DFT results

With r2SCAN+rVV10 on rescaled r2SCAN geometries, we obtain for Ar at an interstitial site in IrSi (iridium monosilicide) (Pnma, orthorhombic) (in equilibrium with argon at 1 bar, assuming no compound precipitates) (remark: not checked against measurements; the small cell strains the interstitial, raising its energy) a log10 of the solubility in Ar atoms per host atom (100 °C) of -116.5, a log10 of the solubility in Ar atoms per host atom (400 °C) of -67.7 and a log10 of the solubility in Ar atoms per host atom (800 °C) of -45.0. Calculations on Ar trapped at a vacancy in W (Im-3m) (vacancies in equilibrium, under 1 bar of Ar, if no compound forms) with DFT-r2SCAN (remark: not checked against measurements) yield a log10 of the solubility in Ar atoms per host atom (100 °C) of -142.1, a log10 of the solubility in Ar atoms per host atom (400 °C) of -81.5 and a log10 of the solubility in Ar atoms per host atom (800 °C) of -53.4. Calculations on Ar at an interstitial site in Ru (ruthenium) (P63/mmc, hexagonal) (in equilibrium with argon at 1 bar, assuming no compound precipitates) with RPBE on rescaled r2SCAN geometries (remark: not checked against measurements; the small cell strains the interstitial, raising its energy) yield a log10 of the solubility in Ar atoms per host atom (100 °C) of -197.4, a log10 of the solubility in Ar atoms per host atom (400 °C) of -112.6 and a log10 of the solubility in Ar atoms per host atom (800 °C) of -73.3.